DFT results

crystal; symmetry; case; method; remark; result
SiO2(01-11) (P3221) on GeS(100) (Pnma); -; -; r²SCAN+rVV10; -; separation work 0.43 J/m2
4H-carborundum; -; Cu interstitial defect; r²SCAN with HSE06 band edges; -; charge-state transition level (+/0) referenced to the VBM 3.09 eV
tetragonal Au1 Sn5 Te4; I4/mmm; -; r²SCAN+rVV10; -; "electric field gradient (EFG) V_zz at gold nuclei -10.2 ×10²¹ V/m²; asymmetry parameter η of the Au EFG tensor 0.00; unsigned quadrupole coupling constant (QCC) of Au 135 MHz; max. NQR freq. (Au) 67.4 MHz"
monoclinic B1 Cl1 O7 Tm4; P21/c; Eu atom occupying a Tm lattice site, site 4e, (x, y, z) = (0.32, 0.61, 0.78), μ limit with the lowest defect E_form; r²SCAN with HSE06 band edges; -; formation energy with the Fermi level at midgap 0.26 eV
NaGeNbO5; P21/c; -; r2SCAN; -; polaron mass for electrons 3.3 m_e
ScRhIrSi2; I-4m2; -; r2SCAN; -; electric field gradient (EFG) V_zz at rhodium nuclei 0.24 ×10²¹ V/m²
orthorhombic Au3 Pt1 Sr2; Pmm2; -; r2SCAN; -; "electric field gradient (EFG) V_zz at platinum nuclei 15.5 ×10²¹ V/m²; asymmetry parameter η of the Pt EFG tensor 0.09"
hexagonal Au1 C2 In1 Zr4; P-6m2; -; r2SCAN; -; "electric field gradient (EFG) V_zz at gold nuclei -30.0 ×10²¹ V/m²; asymmetry parameter η of the Au EFG tensor 0.00; unsigned quadrupole coupling constant (QCC) of Au 396 MHz; max. NQR freq. (Au) 198 MHz"
monoclinic Mn2 O16 P5; P2/c; -; r²SCAN+U shifted to the HSE06 gap; -; "refractive index in the long-wavelength limit 3.23; electronic contribution to the dielectric constant 14.1"
orthorhombic Ir2 La1 P1; Cmcm; -; r2SCAN; -; asymmetry parameter η of the La EFG tensor 0.15
orthorhombic Au1 Mg5 Pd6; Immm; Au-197 Moessbauer spectrometry; r2SCAN; -; "Mössbauer quadrupole splitting of gold -1.00 mm/s; electric field gradient (EFG) V_zz at gold nuclei -9.33 ×10²¹ V/m²; asymmetry parameter η of the Au EFG tensor 0.21"
cubic ordered Ga0.875Al0.125P; F-43m; native Ga interstitial, under the most favorable growth conditions for the defect; r²SCAN with HSE06 band edges; further charges may be stable; defect formation energy at the valence band maximum (q = +3) 0.86 eV